First-principles data

With r2SCAN, we obtain for CaGdO2 (10-17) in R-3m a work function Φ of 2.92 eV.
With r2SCAN+rVV10, we obtain for TaMoTe2S2 (0001) in P-3m1 a work function Φ of 6.01 eV.
With r2SCAN, we obtain for CuAu-type NiPt (201) a work function Φ of 4.76 eV.
Calculations on Mo3Ir (221) in Pm-3n with PBEsol yield a work function Φ of 4.43 eV.
With r2SCAN, we obtain for TiIrSi (110) in F-43m a work function Φ of 3.99 eV.
With r2SCAN+rVV10, we obtain for Th3PaC4 (01-15) in R-3m a work function Φ of 2.23 eV.
With r2SCAN, we obtain for Pd7Se2 (10-4) in P2_1/c a work function Φ of 5.00 eV.
Calculations on TiPd3 (10-13) in P6_3/mmc with LDA yield a work function Φ of 4.94 eV.
With r2SCAN, we obtain for NiIr2Ga2Ge2 (001) in P4/mmm (without spin polarization) a work function Φ of 5.12 eV.
Calculations on KNi2P4 (211) in I4/mmm (without spin polarization) with PBEsol yield a work function Φ of 4.11 eV.
With r2SCAN+rVV10, we obtain for CsRbPtGe2 (010) in P-1 a work function Φ of 1.52 eV.
Calculations on the (0001) surface of BaC6 in P63/mmc (another cut) with r2SCAN+rVV10 yield a work function Φ of 2.57 eV.
Calculations on YbSc4O6 (013) in Cmcm with PBEsol yield a work function Φ of 3.30 eV.
Calculations on ordered Ti3In0.5Ga0.5 (201) in Pm-3 with PBEsol yield a work function Φ of 4.12 eV.
With r2SCAN+rVV10, we obtain for SnGe6 (3-1-24) in R-3 a work function Φ of 4.55 eV.
Calculations on the (0001) surface of KZr2O2N in P-3m1 with r2SCAN yield a work function Φ of 2.66 eV.
Calculations on Rh3Al (213) in I4/mmm with r2SCAN yield a work function Φ of 4.71 eV.
With r2SCAN, we obtain for ZrIn2 (001) in I4_1/amd a work function Φ of 3.86 eV.
With r2SCAN, we obtain for KSbO3-type KBiO3 (100) a work function Φ of 5.01 eV.
With r2SCAN, we obtain for V2Re (12-32) in P-3m1 a work function Φ of 4.13 eV.
With r2SCAN, we obtain for Mg2Ta2Mo3Si2N10 (0001) in R3m a work function Φ of 5.52 eV.
With r2SCAN, we obtain for the (10-11) surface of Zr2AuN in P63/mmc a work function Φ of 3.84 eV.
Calculations on B5CN4 (103) in Pmma with PBEsol yield a work function Φ of 4.48 eV.
Calculations on PrCuAl3 (100) in I4mm with r2SCAN yield a work function Φ of 4.06 eV.